1. PbCdNa₂ [F-43m]: PBE+D3(BJ) density of states within about 0.2 eV of the Fermi level 0.183 states/eV per atom
2. NiSi [Pmmn], +3.6% biaxial strain in the (010) plane, other dimensions held: LDA density of states within about 0.2 eV of the Fermi level 0.305 states/eV per atom, mean Fermi velocity 5.720 10⁵ m/s, energy relative to the unstrained cell 37.88 meV/atom, mean in-plane stress, positive in tension 13.80 GPa
3. NbSe₂, sheet: PBEsol density of states within about 0.2 eV of the Fermi level 0.866 states/eV per atom
4. GaAuMg [P-62m], +2% biaxial strain in the (11-20) plane, other dimensions held: PBEsol density of states within about 0.2 eV of the Fermi level 0.292 states/eV per atom, energy relative to the unstrained cell 7.365 meV/atom, mean in-plane stress, positive in tension 3.452 GPa